Q: What does derived from HSE06, and from the study of doping limits (r²SCAN+rVV10, against HSE06's band edges) give for Ag3TaSe4 (P-43m)?
A: The span between the two doping limits is 1.24 eV.